| crystal | symmetry | case | theory | remark | result | observed |
|---|---|---|---|---|---|---|
| rhombohedral Zn3Mg2TeS4 | R3m | - | r2SCAN meta-GGA | - | density 3.69 g/cm³; energy above competing phases 67 meV/atom; cohesive energy 3.29 eV/atom | - |
| SrBi2B4O10 | P-1 | - | r2SCAN meta-GGA | - | formation energy -2.4 eV per atom | - |
| GdBi11Ge12Te36 | P3 | - | r2SCAN+rVV10 | - | formation energy -0.2 eV per atom | - |
| rhombohedral ZnPbLi6F12 | R-3 | - | r2SCAN+rVV10 | - | formation energy -2.8 eV per atom | - |
| rhombohedral MoV6Se11S3 | R3 | - | r2SCAN+rVV10 | - | formation energy -0.9 eV per atom | - |
| monoclinic Bi4As3Te | Pm | hydrogen interstitial (H_i) | r2SCAN+rVV10 | - | change of the cell's net moment with one H atom added 0.00 μB | - |
| orthorhombic AlRe2W2Si7 | Imm2 | - | r2SCAN meta-GGA | - | shear modulus 179 GPa; Young's modulus 429 GPa | - |
| orthorhombic TaKB2O6 | Cmc21 | - | DFT (PBEsol) | - | net magnetic moment 0.0 μB per atom | - |
| palmierite-type Ba3Nb2O8 | R-3m | - | HSE06 hybrid DFT | - | computed band gap 6.1 eV | - |
| orthorhombic Mn2Mg5O8 | Immm | - | HSE06 hybrid DFT | - | volume 10 Å³ per atom | - |
| orthorhombic Sr3Li2B26 | Cmmm | compare: mixture | DFT-LDA | - | volume in LDA 9.40 Å³ per atom; formation energy in LDA -0.338 eV per atom | - |
| monoclinic Hf4Au3Na5O12 | C2/m | - | r2SCAN meta-GGA | - | volume 13 Å³ per atom | - |
| YAG (Al5Y3O12) | - | - | r2SCAN meta-GGA | - | shear modulus 113 GPa; Young's modulus 283 GPa | shear modulus = 114 GPa (garnet), Young's modulus = 300 GPa (ceramic) |
| triclinic NaSr4GdAg6As6O24 | P1 | - | r2SCAN meta-GGA | - | volume 15 Å³ per atom | - |
| monoclinic Cs3C14 | C2/m | element: C | r2SCAN meta-GGA | - | mean screening shift of C 1s -0.78 eV | - |
| tetragonal CdCaSrF6 | P4/nmm | - | r2SCAN meta-GGA | - | net magnetic moment 0.0 μB per atom | - |
| monoclinic SnMg7Ag2Te10 (11-1) surface | P2 | - | r2SCAN+rVV10 | may be polar | surface energy 0.5 J/m² | - |
| tetragonal TaCu2LiTe4 | P-42m | - | HSE06 hybrid DFT | - | computed least direct gap 2.08 eV; computed band gap with spin-orbit coupling 1.59 eV | - |
| rhombohedral InBiO3 | R3c | ion: O, by: vacancy, directions: 3 | a learned potential (on structures that it relaxed and DFT didn't) | - | migration barrier for O by vacancies in all three directions, by a learned potential 0.39 eV | - |
| tetragonal Ga2ZnGeAs4 | P-42c | - | r2SCAN+rVV10 | - | shear modulus 46 GPa; Young's modulus 114 GPa | - |
| RuOsTe4 | P21212 | - | HSE06 hybrid DFT | - | computed least direct gap 1.66 eV; computed band gap with spin-orbit coupling 1.05 eV | - |
| Hf5Pt2Cu3In3Pb2 | Cm | neutral Cu vacancy | r2SCAN+rVV10 | - | change of the net moment by a vacancy 0.00 μB | - |
| monoclinic Hf5InLa3Se3S10 | C2/m | - | r2SCAN meta-GGA | - | mean surface energy of the equilibrium shape 0.17 J/m²; share of the equilibrium shape on its main form of face 83 %; flatness of the equilibrium shape 8.72; elongation of the equilibrium shape 1.07; sphericity of the equilibrium shape 0.46 | - |
| orthorhombic Sn2ZrN4 | Imma | - | r2SCAN+rVV10 | - | volume 13 Å³ per atom | - |
| orthorhombic CrGaSiO5 | Pnnm | - | HSE06 hybrid DFT | - | computed band gap 4.8 eV | - |
| rhombohedral LaTlO2 | R-3m | - | r2SCAN+rVV10 | - | net magnetic moment 0.0 μB per atom | - |
| rhombohedral Zn2CdO3 | R3m | - | r2SCAN+rVV10 | - | volume 12 Å³ per atom | - |
| monoclinic V2CaO6 | C2/m | element: O | r2SCAN+U | - | energy of a vacancy of O in a face 3.24 eV | - |
| orthorhombic Zr2UC3 (103) surface | Immm | - | r2SCAN meta-GGA | on (103), with the saddle 0.08 eV below the gas | barrier to splitting gaseous NH3 in r2SCAN 0.00 eV | - |
| K2MgSe2 | Ibam | - | HSE06 hybrid DFT | - | computed least direct gap 3.66 eV; computed band gap with spin-orbit coupling 3.40 eV | - |
| orthorhombic Ga2Ni5O8 | Immm | - | HSE06 hybrid DFT | - | formation energy -1.6 eV per atom | - |
| triclinic W2ThLa5O13Cl5 (010) surface | P-1 | - | r2SCAN+rVV10 | - | surface energy 0.7 J/m² | - |